First-principles data

ZnYAl$_4$ (space group P$\bar{3}$m1, #164) | r2SCAN | average DOS within approximately ±0.4 eV of the Fermi level 0.436 states/eV per atom
hexagonal diamond tin, (0001) biaxial strain, ε$_∥$ = -1.5%, ε$_⊥$ = 0 | r2SCAN | lowest optical phonon frequency at Γ (imaginary shown as negative) 27.79 cm^-1
PdAu$_3$ (space group Pmm2, #25) | r2SCAN | resistivity ρ at 300 K 3.3 μΩ cm
NiCuAl$_2$ (space group R3m, #160) | HSE06 | lowest optical phonon frequency at Γ (imaginary shown as negative) 93.21 cm^-1
ZnHfBi (space group P4/nmm) | r²SCAN+D3(BJ) | volume 21.8 Å^3/atom
BeHg$_3$Te$_4$ (space group P$\bar{4}$3m, #215) | r2SCAN | lowest optical phonon frequency at Γ (imaginary shown as negative) 17.16 cm^-1
ZrTiHfN$_3$ (space group Imm2, #44) | MACE-MPA-0 (machine-learned potential) (remark: without LO-TO splitting) | highest Γ-point phonon frequency 520 cm^-1
BiSeBr (space group P63mc), +0.75% biaxial strain in the (0001) plane | HSE06+D3 | lowest optical phonon frequency at Γ (imaginary shown as negative) 14.72 cm^-1
MnBiSbO6 (space group P312) | PBEsol (remark: doubtful: the cell and its end members may not have kept one structure) | energy of mixing ΔE$_{mix}$ (reference states: MnSb$_2$O$_6$ and MnBi$_2$O$_6$, both in space group P$\bar{3}$1m) 36.47 meV/atom
CuAu-ordered CuInS2 (space group P-4m2), +3% biaxial strain in the (100) plane | BEEF-vdW | lowest optical phonon frequency at Γ (imaginary shown as negative) 59.94 cm^-1
Sr$_2$Zn$_2$In$_2$CdGa$_3$ (space group C2, #5) | PBEsol | volume 22.5 Å^3/atom
Sr$_2$Mg$_2$SiGe (space group Pmc2$_1$, #26) | PBEsol | bulk modulus K 45 GPa
Hf$_3$ON (space group R3m, #160) | MACE-MPA-0 (machine-learned potential) | bulk modulus K 167 GPa
LaMoN3 (space group Pmc21), +1.6% uniaxial strain along [010] | DD-RSH-CAM+SOC | computed lowest direct bandgap 2.245 eV
Al$_3$P$_2$N (space group I$\bar{4}$m2, #119) | LDA | C33 138.9 GPa | C44 71.85 GPa | Hill-averaged Poisson ratio 0.273 | Vickers hardness H$_V$ from an empirical formula 8.935 GPa | polycrystalline longitudinal sound velocity 8.380 km/s | speed of sound (shear waves, polycrystal) 4.680 km/s
SrRhSn (space group P4/nmm) | PBEsol (remark: doubtful: the average over energy may be far from the value at the Fermi level itself, and can even change the other way) | average DOS within approximately ±0.2 eV of the Fermi level 0.732 states/eV per atom